Co4Ga13 (C2/m), (110) surface, no spin / DFT-r2SCAN / surface energy: 0.70 J/m2
Hf2CuAs (#11), (012) surface / DFT-r2SCAN / surface energy: 1.61 J/m2